First-principles data

Formula	Case	Functional	Remark	Distance from H to the nearest host atom [Å]	Coordination number of H
an extra H atom in amorphous Ta4N	mean over cells, at the most stable site	r²SCAN	a learned potential made the glass	1.94	3.7